{"compound": "stannite-type copper zinc germanium sulfide", "system": "W-on-Ge substitution (W_Ge), 1 out of 4", "method": "BEEF-vdW", "remark": "doubtful: the moment doesn't fit the electron count, so bands are partly filled on this k-mesh", "cell spin magnetic moment [μB]": 1.704, "maximum local spin moment [μB]": 1.125}
{"compound": "monoclinic RbTlS", "space_group": "C2/m, monoclinic", "system": "neutral Tl-on-S antisite (Tl_S), 36-atom host supercell", "method": "GGA-PBEsol", "remark": "doubtful: it relaxed to a cell whose proportions differ from the given one's by over 8%", "cell spin magnetic moment [μB]": 1, "maximum local spin moment [μB]": 0.134}
{"compound": "rhombohedral SnZrCl6", "space_group": "R-3, rhombohedral", "system": "Cu-on-Sn substitution (Cu_Sn), 1 out of 4", "method": "MN15", "cell spin magnetic moment [μB]": 1, "maximum local spin moment [μB]": 0.591}
{"compound": "WMo3SSe7", "space_group": "Pm", "system": "Sb substituting for Mo (site 1 of 3), 1 in 12", "method": "SOGGA11", "remark": "doubtful: the moment doesn't fit the electron count, so bands are partly filled on this k-mesh", "cell spin magnetic moment [μB]": 0.776, "maximum local spin moment [μB]": 0.149}
{"compound": "In2Ge2O7", "space_group": "Fd-3m", "system": "Mn substituting for Ge, 1 in 8", "method": "optB88-vdW", "cell spin magnetic moment [μB]": 3, "maximum local spin moment [μB]": 2.702}
{"compound": "Cs2VF6", "space_group": "Fm-3m", "system": "Cr substituting for V, 1 in 4", "method": "r2SCAN+rVV10", "cell spin magnetic moment [μB]": 5}
{"compound": "rock-salt gallium nitride", "space_group": "Fm-3m, cubic", "system": "Ag-on-Ga substitution (Ag_Ga), 1 out of 16", "method": "GAM", "remark": "doubtful: the moment doesn't fit the electron count, so bands are partly filled on this k-mesh", "cell spin magnetic moment [μB]": 1.553, "maximum local spin moment [μB]": 0.252}
{"compound": "BeO", "space_group": "P42/mnm", "system": "Sb substituting for Be, 1 in 32", "method": "r2SCAN meta-GGA", "cell spin magnetic moment [μB]": 1, "maximum local spin moment [μB]": 0.155}
{"compound": "Ti3Si5C8", "space_group": "Pm", "system": "Al substituting for Si (site 4 of 5), 1 in 10", "method": "r2SCAN meta-GGA", "cell spin magnetic moment [μB]": 1, "maximum local spin moment [μB]": 0.223}
{"compound": "rock-salt zinc oxide", "space_group": "Fm-3m, cubic", "system": "Na-on-Zn substitution (Na_Zn), 1 out of 27", "method": "r2SCAN+rVV10", "remark": "doubtful", "cell spin magnetic moment [μB]": 0.321, "maximum local spin moment [μB]": 0.013}
{"compound": "hexagonal SrAl2P2", "space_group": "P6_3/mmc, hexagonal", "system": "neutral Al-on-P antisite (Al_P), 40-atom host supercell", "method": "MVS", "remark": "doubtful: the moment doesn't fit the electron count, so bands are partly filled on this k-mesh", "cell spin magnetic moment [μB]": 1.829, "maximum local spin moment [μB]": 0.173}
{"compound": "ilmenite-type zinc metatitanate", "space_group": "R-3, rhombohedral", "system": "vanadium-on-Zn substitution, 1 out of 14", "method": "r2SCAN meta-GGA", "cell spin magnetic moment [μB]": 3, "maximum local spin moment [μB]": 2.109}
{"compound": "tetragonal Ba2CuWO6", "space_group": "I4/mmm, tetragonal", "system": "neutral O vacancy defect (Vac_O) (5-fold site), 30-atom host supercell", "method": "optPBE-vdW", "remark": "doubtful: the moment doesn't fit the electron count, so bands are partly filled on this k-mesh", "cell spin magnetic moment [μB]": 0.681, "maximum local spin moment [μB]": 0.351}
{"compound": "ZrS3", "space_group": "P21/m", "system": "Fe substituting for S (site 1 of 3), 2.78% Fe", "method": "r2SCAN meta-GGA", "cell spin magnetic moment [μB]": 2, "maximum local spin moment [μB]": 2.583}
{"compound": "monoclinic NiVO4", "space_group": "C2/c, monoclinic", "system": "neutral O vacancy defect (Va_O) (3-fold site), 36-atom host supercell", "method": "GGA-PBEsol", "remark": "doubtful", "cell spin magnetic moment [μB]": 7.995}
{"compound": "cinnabar cadmium telluride", "system": "Nb-on-Cd substitution (Nb_Cd), 1 out of 12", "method": "TASK", "remark": "doubtful", "cell spin magnetic moment [μB]": 3, "maximum local spin moment [μB]": 2.044}
{"compound": "tetragonal barium peroxide", "system": "Sc-on-Ba substitution (Sc_Ba), 5% Sc-doped", "method": "GGA-PBEsol", "cell spin magnetic moment [μB]": 1, "maximum local spin moment [μB]": 0.584}
{"compound": "triclinic MnC2N2S2", "space_group": "P-1, triclinic", "system": "neutral N-on-C antisite (N_C), 28-atom host supercell", "method": "r2SCAN+rVV10", "cell spin magnetic moment [μB]": 1, "maximum local spin moment [μB]": 4.410}
{"compound": "Li4CuCl5", "space_group": "R3m", "system": "Mg substituting for Li (site 3 of 4), 1 in 16", "method": "r2SCAN meta-GGA", "remark": "doubtful: the moment doesn't fit the electron count, so bands are partly filled on this k-mesh", "cell spin magnetic moment [μB]": 0.556, "maximum local spin moment [μB]": 0.038}
{"compound": "tetragonal ordered Ge0.2Si0.8", "space_group": "I-4m2, tetragonal", "system": "neutral Si vacancy defect (Vac_Si) (site 2 of 5), 50-atom host supercell", "method": "AM05", "cell spin magnetic moment [μB]": 0.064, "maximum local spin moment [μB]": 0.004}
{"compound": "monoclinic SnGaF5", "space_group": "C2/c, monoclinic", "system": "Bi-on-Sn substitution (Bi_Sn), 25% Bi-doped", "method": "EV93", "cell spin magnetic moment [μB]": 1.005, "maximum local spin moment [μB]": 0.375}
{"compound": "monoclinic InCoTiS3", "space_group": "P2_1/m, monoclinic", "system": "neutral Co vacancy defect (Vac_Co), 36-atom host supercell", "method": "HSE06 hybrid DFT", "cell spin magnetic moment [μB]": 11, "maximum local spin moment [μB]": 2.176}
{"compound": "Hg2Zn6S5Se3", "space_group": "R3m", "system": "As substituting for Se (site 1 of 3), 1 in 9", "method": "r2SCAN meta-GGA", "remark": "doubtful", "cell spin magnetic moment [μB]": 0.250, "maximum local spin moment [μB]": 0.062}
{"compound": "monoclinic ordered CuGaS1.5Te0.5", "space_group": "C2, monoclinic", "system": "As-on-S substitution (As_S) (site 1 of 2), 1 out of 12", "method": "r2SCAN+rVV10", "remark": "doubtful", "cell spin magnetic moment [μB]": 0.273, "maximum local spin moment [μB]": 0.057}